Formula	Space group	Functional	Volume [Å³ per atom]
CdNbPt2	P4/mmm, #123	r²SCAN-L	17.0